When V2Fe3Ge2 in #160 is calculated with hybrid DFT (HSE06), the calculated least direct gap is 1.50 eV and the calculated band gap with spin-orbit coupling is 1.23 eV.
We ran hybrid DFT (HSE06) on Na2BiAsSe4 in #10 and found that its calculated least direct gap is 1.68 eV, its calculated band gap with spin-orbit coupling is 1.06 eV and its calculated least direct gap with spin-orbit coupling is 1.46 eV.